HfO$_{2}$ (polar orthorhombic, Pca2_1) with Si on 6.25% of cation sites, dopants filling adjacent cation planes in turn, the planes perpendicular to the orthorhombic c axis of the polar phase (Hf$_{30}$Si$_{2}$O$_{64}$ cell at zero stress, coherent polarization reversal via the tetragonal structure) was studied in r2SCAN+rVV10 (remark: the tetragonal structure is distorted), where its average volume per cation in the transition-state structure equals 33.11 Å^3 and its calculated band gap (at the transition state) equals 5.0 eV.
the polar Pca2₁ phase of ZrO$_{2}$ with 6.25 cat.% Al and compensating vacancies on 1.56% of O sites (biaxially strained (+2%) (001) film, single Zr$_{30}$Al$_{2}$O$_{63}$ SQS, coherent polarization reversal, O-crossing path through Pbcm (cation planes traversed)) was studied in r2SCAN+rVV10 (remark: the polar phase is strongly distorted), where its average volume per cation in the transition-state structure equals 33.77 Å^3 and its calculated band gap (at the transition state) equals 3.5 eV.
Within r2SCAN+rVV10, the polar Pca2₁ phase of Hf$_{0.5}$Zr$_{0.5}$O$_{2}$ with 6.25 cat.% Ba and compensating vacancies on 3.12% of O sites (zero stress, single Hf$_{15}$Zr$_{15}$Ba$_{2}$O$_{62}$ SQS, homogeneous polarization switching via Pbcm, O ions crossing the cation planes) is found to have an average volume per cation in the transition-state structure of 33.63 Å^3 and a calculated band gap (at the transition state) of 4.1 eV.
Within r2SCAN+rVV10, polar orthorhombic (Pca21) Hf$_{0.5}$Zr$_{0.5}$O$_{2}$ with Ce on 6.25% of the cation sites (in-plane cell vectors of the polar phase's (001) plane scaled by +2% biaxial strain, own orientation of lowest energy, one special quasi-random Hf$_{15}$Zr$_{15}$Ce$_{2}$O$_{64}$ cell) is found to have a volume per cation site of 34.76 Å^3 and a mean in-plane stress (tensile positive) of 6.2 GPa.